Computed values

ordered Bi2Se0.5S2.5 in C2/m, Cu at an interstitial site; r2SCAN+rVV10, against HSE06's band edges; defect's deepest level, from the nearer band edge 0.36 eV
Ag2HgGeSe2S2 in C2, As dopant on a Se site; r2SCAN+rVV10, against HSE06's band edges; defect's deepest level, from the nearer band edge 0.27 eV; defect's donor level, below the conduction-band bottom 0.88 eV; defect's acceptor level, above the valence-band top 0.81 eV; defect's classical barrier to capture 0.37 eV; peak energy of the acceptor's emission 0.58 eV
Be2SnSiAs4 in I-4, Ge on As's site; r2SCAN, against HSE06's band edges; defect's deepest level, from the nearer band edge 0.26 eV; dopant acceptor level above the valence-band top 0.26 eV
alpha-Mg3Sb2, Ge dopant on a Sb site; a hydrogen-like model (on r2SCAN+rVV10's band mass) (remark: a hydrogen-like estimate); defect's deepest level, from the nearer band edge 0.01 eV; height of Ge's acceptor level above the valence-band top 0.01 eV
RbLaW2O8 in C2/m, Nb on W's site; r2SCAN, against HSE06's band edges; defect's deepest level, from the nearer band edge 1.23 eV; defect's acceptor level, above the valence-band top 1.23 eV; defect's classical barrier to capture 1.64 eV; peak energy of the acceptor's emission 2.78 eV
ordered Ga0.875Al0.125P in F-43m, Be dopant on a Ga site; a hydrogen-like model (on r2SCAN's band mass) (remark: a hydrogen-like estimate); defect's deepest level, from the nearer band edge 0.07 eV; Be's acceptor level above the valence-band top 0.07 eV
Cu2Nb8O21 in C2/m, B at an interstitial site; r2SCAN, against HSE06's band edges; defect's deepest level, from the nearer band edge 0.52 eV
CaBiS2F in P4/nmm, H at an interstitial site; a hydrogen-like model (on r2SCAN+rVV10's band mass) (remark: a hydrogen-like estimate); defect's deepest level, from the nearer band edge 0.00 eV; defect's donor level, below the conduction-band bottom 0.00 eV
Li2TaNbO6 in R3, Ta self-interstitial; r2SCAN, against HSE06's band edges; defect's deepest level, from the nearer band edge 1.06 eV
BiSbTe3 in P2/m, Se at an interstitial site; r2SCAN+rVV10, against HSE06's band edges; defect's deepest level, from the nearer band edge 0.15 eV
chalcopyrite MgGeAs2, Zn dopant on a Ge site; r2SCAN, against HSE06's band edges; defect's deepest level, from the nearer band edge 0.54 eV
HfGe2O6 in C2/c, interstitial Sc; r2SCAN, against HSE06's band edges; defect's deepest level, from the nearer band edge 2.47 eV
CaO3 in Aea2, Ge dopant on an O site; r2SCAN, against HSE06's band edges; defect's deepest level, from the nearer band edge 1.96 eV
Cu3Ga3Te4Se2 in C2, Ni dopant on a Cu site; r2SCAN+rVV10, against HSE06's band edges; defect's deepest level, from the nearer band edge 0.42 eV; defect's donor level, below the conduction-band bottom 0.89 eV; defect's acceptor level, above the valence-band top 0.95 eV; defect's classical barrier to capture 4.25 eV; peak energy of the acceptor's emission 0.85 eV
CuInSnSe4 in I-4, Al at an interstitial site; r2SCAN, against HSE06's band edges; defect's deepest level, from the nearer band edge 0.60 eV
CdIn4Sb4Se in R3m, H at an interstitial site; r2SCAN+rVV10, against HSE06's band edges; defect's deepest level, from the nearer band edge 0.02 eV; defect's donor level, below the conduction-band bottom 0.02 eV; defect's acceptor level, above the valence-band top 0.30 eV; formation energy of interstitial H⁺ at the valence-band top 1.37 eV
NdTm3S6 in P2_1/m, Ag at an interstitial site; r2SCAN, against HSE06's band edges (remark: 4f levels left out); defect's deepest level, from the nearer band edge 0.14 eV
ZnIn2SnP4 in I-42m, Si dopant on a P site; r2SCAN, against HSE06's band edges; defect's deepest level, from the nearer band edge 0.39 eV; defect's acceptor level, above the valence-band top 0.39 eV; defect's classical barrier to capture 1.21 eV; peak energy of the acceptor's emission 0.90 eV
CS2 in Cmce, H at an interstitial site; r2SCAN+rVV10, against HSE06's band edges; defect's deepest level, from the nearer band edge 1.44 eV; defect's donor level, below the conduction-band bottom 2.79 eV; defect's acceptor level, above the valence-band top 2.41 eV; formation energy of interstitial H⁺ at the valence-band top 0.67 eV
Zn2Si2SbAs3 in C2, Cu dopant on a Zn site; r2SCAN, against HSE06's band edges; defect's deepest level, from the nearer band edge 0.04 eV; Cu's acceptor level above the valence-band top 0.04 eV
AlN in Fm-3m, C dopant on a N site; r2SCAN, against HSE06's band edges; defect's deepest level, from the nearer band edge 1.08 eV; dopant acceptor level above the valence-band top 1.08 eV
As2Te2S in R-3m, Al at an interstitial site; r2SCAN+rVV10, against HSE06's band edges (remark: relaxed again to a volume 8% larger than its try's); defect's deepest level, from the nearer band edge 0.43 eV
skutterudite CoAs3 in Im-3, N at an interstitial site; r2SCAN, against HSE06's band edges; defect's deepest level, from the nearer band edge 0.13 eV
Ba3Al2P4 in Pnma, H at an interstitial site; r2SCAN+rVV10, against HSE06's band edges; defect's deepest level, from the nearer band edge 0.60 eV; defect's donor level, below the conduction-band bottom 0.60 eV; defect's acceptor level, above the valence-band top 1.40 eV; formation energy of interstitial H⁺ at the valence-band top -0.05 eV
Sc2In4O9 in P-3c1, Ag at an interstitial site; r2SCAN, against HSE06's band edges; defect's deepest level, from the nearer band edge 1.53 eV
TaNbO5 in Pnma, Mg at an interstitial site; r2SCAN, against HSE06's band edges; defect's deepest level, from the nearer band edge 0.47 eV
thortveitite-type In2Si2O7, Mg at an interstitial site; r2SCAN, against HSE06's band edges; defect's deepest level, from the nearer band edge 1.17 eV
elpasolite Cs2NaYBr6 in Fm-3m, H at an interstitial site; r2SCAN+rVV10, against HSE06's band edges; defect's deepest level, from the nearer band edge 2.52 eV; defect's donor level, below the conduction-band bottom 2.52 eV; defect's acceptor level, above the valence-band top 2.94 eV; formation energy of interstitial H⁺ at the valence-band top -0.22 eV
Ga7Te10 in R32, Sb on Te's site; r2SCAN+rVV10, against HSE06's band edges; defect's deepest level, from the nearer band edge 0.71 eV; defect's donor level, below the conduction-band bottom 0.71 eV; dopant acceptor level above the valence-band top 1.09 eV
SnTa2O6 in C2/c, missing Sn atom; r2SCAN, against HSE06's band edges; defect's deepest level, from the nearer band edge 0.70 eV
defect chalcopyrite HgIn2Te4 in I-4, Zn dopant on an In site; r2SCAN+rVV10, against HSE06's band edges; defect's deepest level, from the nearer band edge 0.12 eV; defect's donor level, below the conduction-band bottom 1.19 eV; defect's acceptor level, above the valence-band top 0.12 eV
vysotskite (PdS) in P42/m, Ge on Pd's site; r2SCAN, against HSE06's band edges; defect's deepest level, from the nearer band edge 0.07 eV